First-principles data

Formula & Space group & System & Theory & Remark & Result \\
\hline
monoclinic ZrO2 & P21/c & Ge on Zr's site next to interstitial O, charge 0, at a 4-fold site of O, C1 symmetry, local vibrational mode: the only one, mainly a stretch of O-O & PBEsol at r²SCAN's lattice & its lab check passed, but had no case like this; the structure may be metastable in r2SCAN & wave number within the harmonic approximation 934 cm-1 \\
monoclinic Ga₂O₃ & - & substitutional Zr impurity at the Ga site neighboring H in an interstitial position, charge 0, at a 6-fold site of Ga, Cs symmetry, local vibrational mode: the highest of 3 & r2SCAN & - & wave number within the harmonic approximation 1514 cm-1; harmonic vibrational frequency (80-site supercell, single k-point) 1528 cm-1; harmonic frequency with the defect's H replaced by D 1101 cm-1 \\
otherwise hydrogen-covered silicon (111) face & - & band of the Si-B stretch of BH3 bonded to Si (one mode per cell) at the reacting site after the step B2H6(g) → BH3* + BH3(g) (at two neighbouring top atoms (bare Si and bare Si)), computational cell 1.2 nm² in area & r²SCAN+rVV10 & the product may have lower forms & wave number (harmonic) 531 cm-1; harmonic frequency ω of the deuterated analog (D for H) 509 cm-1 \\
amorphous InGaZnO₄ with 6.9 OH/nm² & - & band of the bend of OH bonded to Ga (one mode per cell) at the reacting site before the step O-Si(SiCl3)Cl2* + H2O → O-Si(SiCl3)Cl(OH)* + HCl (earlier: Si2Cl6 binds at O-H and loses Cl as HCl; SiCl3 = trichlorosilyl), computational cell 1.2 nm² in area & r²SCAN+rVV10 & such values missed their lab check in r2SCAN+rVV10; one small patch, and a learned potential made the glass & wave number (harmonic) 864 cm-1 \\
α-cristobalite SiO₂(101) with a single-silanol density of 4.9 nm⁻² & - & band of the Si-O stretch of OH bonded to Hf and Si (mixed with the motion of the slab's own bonds; one mode per cell) at the reacting site after the step B-O-H* + HfCl4 → B-O-HfCl3* + HCl (earlier: BCl3 binds at O-H and loses Cl as HCl, then H2O replaces the grafted group's Cl with OH, releasing HCl (twice)), computational cell 1.6 nm² in area & PBEsol & such values missed their lab check in r2SCAN+rVV10; the product may have lower forms & wave number (harmonic) 865 cm-1 \\
wurtzite BeO & P6₃mc & substitutional B impurity at the Be site neighboring a substitutional B impurity at the Be site, charge 0, C1 symmetry, local vibrational mode: the 2nd highest of 2, shared by the defect's B and B & PBEsol at r²SCAN's lattice & its lab check passed, but had no case like this; may lie within the host's longitudinal optical band & wave number within the harmonic approximation 1070 cm-1 \\
GaN(10-10), with one NH2 on each top Ga and one H on each top N & - & band of the twist of NH2 bonded to Ga and Hf (mixed with the rock of NH2 bonded to Ga; one mode per cell) at the reacting site after the step N-H* + HfCl4 → N-HfCl3* + HCl, 1.0 nm² cell & r²SCAN+rVV10 & the product may have lower forms & wave number (harmonic) 913 cm-1; harmonic frequency ω of the deuterated analog (D for H) 657 cm-1 \\
hydroxylated α-Al2O3(1-102), with 4.1 terminal OH and 4.1 bridging OH per nm² & - & band of the O-H stretch of OH bonded to Al and Hf (the lower in wavenumber of 2 such; one mode per cell) at the reacting site after the step O-H* + HfCl4 → O-HfCl3* + HCl, 1.2 nm² cell & rev-vdW-DF2 & such values missed their lab check in r2SCAN+rVV10; the product may have lower forms & wave number (harmonic) 3558 cm-1 \\
Ru(0001) (clean) & - & band of the C-H stretch of CH bonded to two C and Ru (the higher in wavenumber of 2 such; 5 modes per cell) at the reacting site after the step RuCp2 → Ru(C5H5)* + C5H5*, computational cell 1.0 nm² in area & rev-vdW-DF2 & such values missed their lab check in r2SCAN+rVV10; the product may have lower forms & intensity-weighted average harmonic wavenumber 3153 cm-1 \\
Mo(110) (clean) & - & band of the C-O stretch of O bonded to C and three Mo (one mode per cell) at the reacting site after the step W(CO)6 → W(CO)5* + CO*, computational cell 1.1 nm² in area & r²SCAN+rVV10 & such values missed their lab check in r2SCAN+rVV10; the product may have lower forms & wave number (harmonic) 1055 cm-1 \\
amorphous HfO₂ with 6.7 OH/nm² & - & band of the O-H stretch of OH bonded to two Hf (one mode per cell) at the reacting site before the step O-H* + HfCl4 → O-HfCl3* + HCl, computational cell 1.2 nm² in area & rev-vdW-DF2 & such values missed their lab check in r2SCAN+rVV10; one small patch, and a learned potential made the glass & wave number (harmonic) 3687 cm-1 \\
bare germanium (001) surface with a 2×1 reconstruction & - & band of the bend of GeH bonded to three Ge (2 modes per cell) at the reacting site after the step SiH3CH3(g) → SiH2CH3* + H* (at the two atoms of one dimer (bare Ge and bare Ge)), computational cell 2.6 nm² in area & rev-vdW-DF2 & the product may have lower forms & intensity-weighted average harmonic wavenumber 522 cm-1 \\
(0001)-oriented β-Si₃N₄ with 6.0 NH₂ and 6.0 NH surface species per nm² & - & band of the Si-N stretch of NH2 bonded to Si (mixed with the motion of the slab's own bonds; the higher in wavenumber of 2 such; 3 modes per cell) at the reacting site after the step Ru(dmbd)(CO)3 → Ru(dmbd)(CO)2* + CO (dmbd = 2,3-dimethylbutadiene), computational cell 1.5 nm² in area & PBEsol & such values missed their lab check in r2SCAN+rVV10; the product may have lower forms & intensity-weighted average harmonic wavenumber 862 cm-1 \\
zinc blende GaP & F-43m & substitutional Mg impurity at the Ga site neighboring a substitutional O impurity at the P site, charge -2, Cs symmetry, local vibrational mode: the 2nd highest of 4, shared by the defect's O and Mg & HSE06 at r²SCAN's lattice & - & harmonic vibrational frequency (64-site supercell, single k-point) 497 cm-1 \\
Ir(111) (clean) & - & band of the umbrella of CH3 bonded to Si (2 modes per cell) at the reacting site after the step SiMe3* → SiMe2* + Me* (earlier: SiMe3(NMe2) dissociates at its bond to NMe2), computational cell 1.0 nm² in area & r²SCAN+rVV10 & such values missed their lab check in r2SCAN+rVV10; the product may have lower forms & intensity-weighted average harmonic wavenumber 1245 cm-1; harmonic frequency ω of the deuterated analog (D for H) 971 cm-1 \\
zinc-blende GaAs & F-43m & N on As's site next to Zn on Ga's site, charge -1, C3v symmetry, local vibrational mode: the 2nd highest of 2 & r2SCAN & - & wave number within the harmonic approximation 423 cm-1; harmonic vibrational frequency (64-site supercell, single k-point) 428 cm-1; harmonic vibrational frequency with the defect's ¹⁴N replaced by ¹⁵N 409 cm-1 \\
zinc blende InP & - & substitutional B impurity at the In site neighboring H in an interstitial position, charge +1, C3v symmetry, local vibrational mode: the 10th highest of 10, 2-fold degenerate, in a phonon gap & r2SCAN & its lab check passed, but had no case like this & wave number within the harmonic approximation 208 cm-1; harmonic local-mode frequency with boron-10 substituted for the defect's boron-11 atom 209 cm-1 \\
cubic Y2O3 & Ia-3 & Ge on Y's site next to Si on Y's site, charge 0, C1 symmetry, local vibrational mode: the 3rd highest of 4, mainly a stretch of O-Si & RPBE at r²SCAN's lattice & its lab check passed, but had no case like this & wave number within the harmonic approximation 746 cm-1 \\
alpha-quartz GeO2 & P3121 & F on O's site next to interstitial H, charge 0, C1 symmetry, local vibrational mode: the 2nd highest of 3, mainly a stretch of Ge-F, in a phonon gap & PBEsol at r²SCAN's lattice & its lab check passed, but had no case like this & wave number within the harmonic approximation 650 cm-1 \\
wurtzite AlN & P63mc & C on N's site next to a vacancy of N, charge +2, Cs symmetry, local vibrational mode: the only one & RPBE at r²SCAN's lattice & may lie within the host's longitudinal optical band & wave number within the harmonic approximation 908 cm-1 \\
2H-MoS₂ & - & substitutional O impurity at the S site neighboring a substitutional P impurity at the S site, 2H polytype, at the measured lattice, charge -1, C3v symmetry, local vibrational mode: the highest of 3 & PBEsol & - & wave number within the harmonic approximation 539 cm-1 \\
hexagonal La2O3 & P-3m1 & Al on La's site next to F on O's site, charge +1, at a 6-fold site of O, Cs symmetry, local vibrational mode: the highest of 4, mainly a stretch of O-Al & RPBE at r²SCAN's lattice & its lab check passed, but had no case like this & harmonic vibrational frequency (70-site supercell, single k-point) 651 cm-1 \\
4H-SiC & - & substitutional Ti impurity at the Si site neighboring a C self-interstitial, 4H polytype, charge -1, Cs symmetry, local vibrational mode: the 2nd highest of 3, an asymmetric Si-C-Ti stretch & RPBE at r²SCAN's lattice & may lie within the host's longitudinal optical band & wave number within the harmonic approximation 981 cm-1 \\
Cu(111) (clean) & - & band of the C-C stretch of CH bonded to two C (mixed with the C-C stretch of CH bonded to two C and Cu; bend of CH bonded to two C and Cu; one mode per cell) at the reacting site after the step RuCp2 → Ru(C5H5)* + C5H5*, computational cell 0.9 nm² in area & r²SCAN+rVV10 & such values missed their lab check in r2SCAN+rVV10; the product may have lower forms & wave number (harmonic) 1345 cm-1; harmonic frequency ω of the deuterated analog (D for H) 1316 cm-1 \\